DFT results

Calculations on the initial uptake of HfCl4 with no inhibitor on bare Cu(111) versus α-cristobalite SiO2(101) with 4.9 NH2 per nm² (precursor at 10 Pa) with transition-state theory on optB88-vdW//r²SCAN+rVV10 (no better than guessing on published processes) (remark: r2SCAN+rVV10 missed its lab check on sticking probabilities; first steps on ideal surfaces, not a film's selectivity; the limits are for a further step that takes 1 s or no time; the slab has a lower form; this approach missed its lab check on selectivity; uptake on aminated cristobalite may be too high) yield a lower limit of log10 of the uptake rate on Cu(111) over that on aminated cristobalite (150 °C) of -8.1, a lower limit of log10 of the uptake rate on Cu(111) over that on aminated cristobalite (250 °C) of -9.6, a lower limit of log10 of the uptake rate on Cu(111) over that on aminated cristobalite (350 °C) of -8.5, a upper limit of log10 of the uptake rate on Cu(111) over that on aminated cristobalite (150 °C) of 0.0, a upper limit of log10 of the uptake rate on Cu(111) over that on aminated cristobalite (250 °C) of 1.3 and a upper limit of log10 of the uptake rate on Cu(111) over that on aminated cristobalite (350 °C) of 2.